α-Al2O3 [R-3c], Se on O's site, charge +4, Se relaxed off the site, like an interstitial beside a vacancy; HSE06; d(Se–O) for the 2 closest O neighboring Se or its starting site: 1.75 angstrom; k_stretch(Se–O) for the 2 nearest O neighbouring Se or its starting site: 23.5 eV/Å²; shortest Se–Al distance among the neighbors of Se and of its initial site: 2.48 angstrom; Se–Al stretching force constant for the nearest Al among the neighbors of Se and of its initial site: 4.5 eV/Å²; distance r(Se–Al) to the 2nd nearest of the Al atoms adjacent to Se or to its site before relaxation: 2.83 angstrom; Se–Al bond-stretching force constant k (2nd closest Al among the neighbours of Se and of its original site): 2.8 eV/Å²